Calculated properties

With r²SCAN ΔSCF on r²SCAN+rVV10 geometries, we obtain for a C atom (in a molecule with no bond to the surface; bonded to 3 H and N; one of 4 alike) of intact adsorbed tetramethylethylenediamine on low-cristobalite SiO2 (101) facet terminated by single silanols at 4.9/nm² (coverage 0.61 per nm²) (remark: not checked against measurements) a core-level C 1s binding-energy shift (relative to C bonded to 3 H and N in gaseous tmeda) of 0.63 eV, an initial-state part of the C 1s shift (relative to C bonded to 3 H and N in gaseous tmeda) of 1.28 eV and a final-state (screening) part of the C 1s shift (relative to C bonded to 3 H and N in gaseous tmeda) of -0.65 eV.